Calculated properties

RPBE on rescaled rev-vdW-DF2 geometries gives Si in place of one Pt atom in the top plane of the Pt(111) surface (remark: the same calculation in rev-vdW-DF2 missed its lab check on pure metals) a substitution energy (Si taken from solid Si, Pt returned to solid Pt) of -1.42 eV and a segregation energy (from the like site 4.6 Å deep, negative if this site is favored) of -0.08 eV.
RPBE predicts that a single Mo adatom at a close-packed step on Mo(110) with Sn in every other edge site (remark: the same calculation in r2SCAN+rVV10 missed its lab check on metal adatoms; the adatom is metastable, as it's lower once it enters or rearranges the surface; the added element's arrangement is assumed) has an adsorption energy at the step's foot, from the free atom (negative if bound) of -5.021 eV.
ωB97M-V/SMD//B3LYP-D4 with no outer waters and a literature proton hydration energy predicts that the aqueous equilibrium [CrO3Cl]⁻ + Cl⁻ + H⁺ ⇌ [CrO2Cl2(OH)]⁻ (remark: not checked against measurements, and ωB97M-V/SMD's mean absolute error on binding constants is 8.1 log units) has a log10 of the equilibrium constant at 25 °C of -10.2 and a standard Gibbs energy of reaction at 25 °C of 58.0 kJ/mol.
transition-state theory with Eckart tunneling on ωB97M-V//ωB97X-D3(BJ) predicts that the gas-phase oxidative addition Ir(acac)(cod) + HI → IrH(acac)(cod)I (acac: acetylacetonate, cod: 1,5-cyclooctadiene) (remark: this method missed its lab check on rates; overstated, as the saddle lies below the reactants; may be far slower at low pressure) has a log10 of the reaction probability per collision (100 °C, high-pressure limit) of -3.7, a log10 of the reaction probability per collision (200 °C, high-pressure limit) of -4.0, a log10 of the reaction probability per collision (300 °C, high-pressure limit) of -4.2 and a log10 of the reaction probability per collision (400 °C, high-pressure limit) of -4.3.